Calculated properties

[r²SCAN with HSE06 band edges] film of Mo on CdSe (000-1) (remark: this method failed a lab check: a barrier's change between two contacts on one III–V crystal; this method failed a lab check: a barrier's change between two nitrides or other such compounds on Si or Ge): ΦBn = 0.26 eV, ΦBp = 1.15 eV